Computed values

When one HCl molecule in porous OSG (SiCOH) with CH3/Si = 2/3 (Si27C18O45H54 cell) is calculated with PBE0-D3(BJ) on r²SCAN+rVV10 geometries (remark: not checked against measurements; the glass is a bond-switching model; in some cells a lower path may be missing, or the top is approximate, as no saddle converged, or the gas only turns or shifts at the saddle), the activation energy for permeation, from the gas phase to the top of the easiest path through the glass (median of 5 cells) is -0.24 eV and the median diffusion barrier over 5 cells (highest point on the lowest-barrier path through the glass, relative to the lowest-energy site) is 0.19 eV.